TiHf$_{2}$CN$_{2}$ [P3m1], germanium-on-carbon substitution (Ge$_{C}$), substituted fraction x = 1/4; GGA-PBEsol; DOS within ~0.4 eV of E$_{F}$ 0.300 states/eV per atom
CoNiGeSi [Pmn21]; GGA-PBE; V/N 12.7 Å3/atom
Sn$_{2}$Li$_{5}$ [R$\bar{3}$m]; PBE+SOC; DOS within ~0.2 eV of E$_{F}$ 0.178 states/eV per atom
Ti$_{3}$Zr$_{2}$N$_{5}$ [R$\bar{3}$m], tantalum-on-zirconium substitution (Ta$_{Zr}$), substituted fraction x = 1/8; GGA-PBEsol; DOS within ~0.4 eV of E$_{F}$ 0.373 states/eV per atom
MoW [Cmmm]; EAM (force field); V/N 15.8 Å3/atom
GaAlN2 [P3m1], (11-20) surface, 7.9 Å film; HSE06@PBE; computed E$_{g}$ (direct) 3.265 eV
HgCdMg$_{6}$F$_{16}$ [C2/m]; GGA-PBEsol; formation enthalpy -3.09 eV atom⁻¹
Zn$_{4}$MgO$_{5}$ [I$\bar{4}$], neutral zinc vacancy (V$_{Zn}$), 30-site supercell, all Δμ = 0 relative to the elemental phases; GGA-PBE (remark: doubtful: it includes the strain energy of another functional's geometry); defect formation energy 6.12 eV
VZrC$_{2}$ (110) [P4/mmm], t$_{film}$ = 8.9 Å; GGA-PBEsol; E$_{vac}$ − E$_{F}$ 3.65 eV
WSeTe [P-3m1], sheet, 2 layers; rVV10; mean NN distance 2.645 Å; distance between the outermost atomic planes 10.23 Å; average interlayer spacing 6.614 Å
AlGaPSb, (11$\bar{2}$0) slab, thickness ≈ 8 Å, indices referred to the ordered cell, N substituted for the outermost Sb; HSE06@PBE; computed E$_{g}$ (direct) 2.046 eV
Si3Ge7 [R3m], neutral Ge-on-Si antisite (site 3 of 3), 40-atom cell; vdW-DF2; computed largest spacing between adjacent energy levels near the Fermi level 0.383 eV; computed E$_{LUMO}$ − E$_{HOMO}$ 0.383 eV